Q: What does DD-PBE0 on HSE06 geometries give for the V_In–F_O complex in bixbyite In2O3 (No. 206) (charge -1, spin 1/2, on the In site with 6 O at a mean 2.19 Å, about C1 symmetry, nucleus: In with 6 O at 2.11 to 2.27 Å, 2.27 Å from the atom with the most spin) (remark: this charge is never the stable one; the isotropic part lacks core polarization)?
A: The isotropic hyperfine coupling constant a_iso for ¹¹⁵In is -59.8 MHz and the anisotropic ¹¹⁵In hyperfine interaction constant b (A∥ = a + 2b) is -2.37 MHz.

Task: estimate the r2SCAN on HSE06 geometries result for the Si_Ga–N_O complex in InGaZnO4 (No. 10) (Ga and Zn ordered in rows, charge +1, spin 1/2, on the O site with 2 Ga and 2 Zn at a mean 2.03 Å, about C1 symmetry, nucleus: In with 6 O at 2.13 to 2.28 Å, 3.26 Å from the atom with the most spin) (remark: the isotropic part lacks core polarization).
Answer: isotropic hyperfine coupling constant a_iso for ¹¹⁵In -10.8 MHz and anisotropic ¹¹⁵In hyperfine interaction constant b (A∥ = a + 2b) -0.30 MHz